Simulation summary

Compound	Space group	Case	Theory	Nitrogen-14 hyperfine interaction tensor eigenvalue closest to zero [MHz]	Principal component of A(¹⁴N) with the second-largest magnitude [MHz]	Largest-magnitude principal component of the nitrogen-14 hyperfine interaction [MHz]	Core polarisation term of the ¹⁴N isotropic HFCC [MHz]
wurtzite AlN	#186	Si dopant on an Al site neighboring a Hf dopant on an Al site (SiAl–HfAl), charge -1, spin 1/2, about Cs symmetry, nucleus: N with 1 Si at 1.85 Å, 3 Al at 1.86 to 1.93 Å and 1 Hf at 2.93 Å, 2.93 Å from the atom with the most spin	HSE06	1.05	2.08	5.56	-1.39